Calculations on half-Heusler BiCaAu with PBEsol+SOC (remark: without LO-TO splitting) yield a top optical phonon of 176 cm⁻¹. Calculations on InLaSe₂ (Pmn2₁, orthorhombic) with DFT (r2SCAN) (remark: without LO-TO splitting) yield a top optical phonon of 200 cm⁻¹. With DFT (r2SCAN), we obtain for ordered Zn₀.₂₅Cd₀.₇₅S₀.₂₅Se₀.₅Te₀.₂₅ (Cm, monoclinic) (+3% strain applied along the [010] axis) (remark: without LO-TO splitting) a top optical phonon of 265 cm⁻¹. Calculations on Cd₂BaSb (P4mm, tetragonal) with PET-OMat-S (machine-learned potential) (remark: without LO-TO splitting) yield a top optical phonon of 112 cm⁻¹. Calculations on Se₂I (C2/m, monoclinic) with r²SCAN+D3(BJ) (remark: without LO-TO splitting) yield a top optical phonon of 246 cm⁻¹. Calculations on ordered HfS₀.₅Se₀.₅Te (Pm, monoclinic) with r²SCAN+D3(BJ) (remark: without LO-TO splitting) yield a top optical phonon of 276 cm⁻¹. With DFT (PBEsol), we obtain for Cd₂GeS₄ (I-4, tetragonal) (at the lattice parameters of Cd₂GeSe₄) (remark: without LO-TO splitting) a top optical phonon of 348 cm⁻¹. With MACE-MPA-0 (machine-learned potential), we obtain for Nb4B2SnTe (P-6m2) (+1.2% uniaxial strain along [11-20]) (remark: without LO-TO splitting) a top optical phonon of 473 cm⁻¹. Calculations on cesium magnesium iodide (P6₃/mmc, hexagonal) with DFT (r2SCAN) (remark: without LO-TO splitting) yield a top optical phonon of 267 cm⁻¹. Calculations on TlSiP (R3m, rhombohedral) with DFT (PBEsol) (remark: without LO-TO splitting) yield a top optical phonon of 457 cm⁻¹. With DFT (PBEsol), we obtain for Ta₄N₃ (I4/mmm, tetragonal) (uniaxially strained by +2.4% along [001], zero transverse strain) (remark: without LO-TO splitting) a top optical phonon of 572 cm⁻¹. With DFT (PBEsol), we obtain for SnInPd₂ (P4/mmm, tetragonal) (remark: without LO-TO splitting) a top optical phonon of 162 cm⁻¹.